DFT results

I-Cu2WS4 (space group I-42m)
functional: r²SCAN+D4
net magnetization: 0.00 μ_B/atom

ordered HgSe₀.₂₅S₀.₇₅ (space group No. 215)
functional: r²SCAN+rVV10
net magnetization: 0.00 μ_B/atom